When tetragonal YPdZnGe₂ (yttrium palladium zinc germanide) [I4̄m2] (in the YPdZnSi₂ lattice) is calculated with HSE06, the density of states within about 0.2 eV of the Fermi level is 0.160 states/eV per atom.
We ran mBEEF on hexagonal Ti₃Ru₂CoAl₃ intermetallic [P6̄2m] and found that its density of states within about 0.2 eV of the Fermi level is 0.635 states/eV per atom.
When HfNb4 [C2/m] is calculated with HSE06, the density of states within about 0.2 eV of the Fermi level is 1.026 states/eV per atom.
When trigonal CaScCu₂Pb₂ intermetallic [P3̄m1] (+0.5% biaxial strain parallel to (0001)) is calculated with r2SCAN, the density of states within about 0.2 eV of the Fermi level is 0.429 states/eV per atom and the mean in-plane stress, positive in tension is 0.626 GPa.
We ran LDA on Mg2PtCu [P4/mmm] (remark: doubtful) and found that its density of states within about 0.2 eV of the Fermi level is 0.313 states/eV per atom and its mean Fermi velocity is 8.671 10⁵ m/s.
When hexagonal Hf₄GeC₂P [P6̄m2] is calculated with HISS, the density of states within about 0.2 eV of the Fermi level is 0.243 states/eV per atom.
We ran OFR2 on HfZrCS [P63mc] and found that its density of states within about 0.2 eV of the Fermi level is 0.202 states/eV per atom.
We ran r2SCAN+SOC on CuTe2S [Cm] (on the lattice of AgTe2S) and found that its density of states within about 0.2 eV of the Fermi level is 0.375 states/eV per atom and its mean Fermi velocity is 4.674 10⁵ m/s.
When rhombohedral Hf₂B (hafnium boride) [R3m] is calculated with optB88-vdW, the density of states within about 0.2 eV of the Fermi level is 0.602 states/eV per atom.
When hexagonal CaPtAs (calcium platinum arsenide) [P6̄m2] is calculated with HSE06, the density of states within about 0.2 eV of the Fermi level is 0.357 states/eV per atom.
When rhombohedral Ca₂Rh₃As (calcium rhodium arsenide) [R3̄m] (-0.5% biaxial strain parallel to (0001)) is calculated with PBEsol, the density of states within about 0.2 eV of the Fermi level is 0.522 states/eV per atom, the energy relative to the unstrained cell is 0.592 meV/atom and the mean in-plane stress, positive in tension is -1.169 GPa.
We ran HSE03 on orthorhombic SrSnZnSb₂ (strontium tin zinc antimonide) [Cmc2₁] (in the BaSnZnSb₂ lattice) and found that its density of states within about 0.2 eV of the Fermi level is 0.082 states/eV per atom.
We ran r2SCAN on tetragonal MnCs₂I₅Br [I4mm] and found that its density of states within about 0.2 eV of the Fermi level is 0.270 states/eV per atom, its spin polarisation near the Fermi level is 37.86 % and its largest spin moment on one atom is 3.636 μB.
We ran HSE06 on rocksalt HfN [Fm3̄m] and found that its density of states within about 0.2 eV of the Fermi level is 0.266 states/eV per atom and its mean Fermi velocity is 12.35 10⁵ m/s.
When monoclinic TaCoRh intermetallic [C2/m] (-1.5% biaxial strain parallel to (001)) is calculated with LDA, the density of states within about 0.2 eV of the Fermi level is 0.731 states/eV per atom, the energy relative to the unstrained cell is 9.489 meV/atom and the mean in-plane stress, positive in tension is -7.775 GPa.
We ran vdW-DF-cx on orthorhombic PdNi₃Si₄ (palladium nickel silicide) [Amm2] (-1% biaxial strain parallel to (100)) and found that its density of states within about 0.2 eV of the Fermi level is 0.271 states/eV per atom.
We ran r2SCAN on cubic ScPtCo₄ intermetallic [F4̄3m] and found that its density of states within about 0.2 eV of the Fermi level is 0.965 states/eV per atom, its spin polarisation near the Fermi level is -73.04 % and its largest spin moment on one atom is 1.890 μB.
We ran v2-sregTM on Ba2RuZnO6 [Fm-3m] (remark: not the ground state) and found that its density of states within about 0.2 eV of the Fermi level is 0.502 states/eV per atom, its spin polarisation near the Fermi level is 99.71 % and its largest spin moment on one atom is 1.285 μB.
We ran r2SCAN on VWIrAu [Pmmm] and found that its density of states within about 0.2 eV of the Fermi level is 0.625 states/eV per atom, its mean Fermi velocity is 4.115 10⁵ m/s, its Drude plasma energy (mean over directions) is 5.201 eV and its resistivity times mean free path, ρλ (mean over directions) is 10.26 10⁻¹⁶ Ω m².
We ran revTPSS on TaNb2N3 [Cm] and found that its density of states within about 0.2 eV of the Fermi level is 0.080 states/eV per atom.
When L10 IrTa is calculated with rMS-RPBEl, the density of states within about 0.2 eV of the Fermi level is 0.713 states/eV per atom and the mean Fermi velocity is 6.532 10⁵ m/s.
We ran HSE06+D3(BJ) on monoclinic P [P2/m] (-0.5% uniaxial deformation along [010]) and found that its density of states within about 0.2 eV of the Fermi level is 0.004 states/eV per atom, its energy relative to the unstrained cell is 0.253 meV/atom and its uniaxial stress, positive in tension is -0.896 GPa.
When orthorhombic NbP (niobium phosphide) [Cmcm] is calculated with vdW-DF3-opt2, the density of states within about 0.2 eV of the Fermi level is 0.547 states/eV per atom and the mean Fermi velocity is 4.242 10⁵ m/s.
When cubic TaRhNi₄ intermetallic [F4̄3m] (-1.5% biaxial strain parallel to (001)) is calculated with SCAN+rVV10, the density of states within about 0.2 eV of the Fermi level is 0.997 states/eV per atom.
We ran r2SCAN on Mn2CoAl3 [P4/mmm] and found that its density of states within about 0.2 eV of the Fermi level is 0.383 states/eV per atom, its spin polarisation near the Fermi level is -29.17 % and its largest spin moment on one atom is 2.908 μB.
We ran revTPSS on tetragonal Cr₂Mn₃Al intermetallic [P4/mmm] (+1.5% biaxial strain parallel to (001)) and found that its density of states within about 0.2 eV of the Fermi level is 0.623 states/eV per atom, its energy relative to the unstrained cell is 7.446 meV/atom and its mean in-plane stress, positive in tension is 7.588 GPa.
When orthorhombic Mg₄YSc₃Ir₂ intermetallic [Amm2] (-2.25% biaxial strain parallel to (010)) is calculated with PBEsol, the density of states within about 0.2 eV of the Fermi level is 0.537 states/eV per atom, the energy relative to the unstrained cell is 5.044 meV/atom and the mean in-plane stress, positive in tension is -1.898 GPa.
We ran PBEsol on Zr3Ga [Pm-3m] and found that its density of states within about 0.2 eV of the Fermi level is 0.695 states/eV per atom, its mean Fermi velocity is 3.732 10⁵ m/s, its Drude plasma energy (mean over directions) is 4.086 eV and its resistivity times mean free path, ρλ (mean over directions) is 13.75 10⁻¹⁶ Ω m².
We ran LDA on trigonal Mn₇Al₂ intermetallic [P3̄m1] and found that its density of states within about 0.2 eV of the Fermi level is 1.079 states/eV per atom, its spin polarisation near the Fermi level is 57.94 % and its largest spin moment on one atom is 1.697 μB.
When orthorhombic W₂Ti intermetallic [Cmcm] is calculated with TASK, the density of states within about 0.2 eV of the Fermi level is 0.776 states/eV per atom.
We ran PBEsol on cubic Zn₄OTe₃ [P4̄3m] (+3% biaxial strain parallel to (001)) (remark: doubtful) and found that its density of states within about 0.2 eV of the Fermi level is 0.224 states/eV per atom.
We ran HSE06 on Ni4AlAs3 [P-6m2] and found that its density of states within about 0.2 eV of the Fermi level is 0.352 states/eV per atom.